Simulation summary

When triclinic Cd$_{15}$NiSi$_{16}$N$_{32}$ (P1) is calculated with DFT-r2SCAN, the ρ$_{calc}$ is 5.84 g/cm3, the E$_{compound}$ − E$_{competing}$ phases is 33 meV atom⁻¹ and the E$_{coh}$ is 4.61 eV per atom.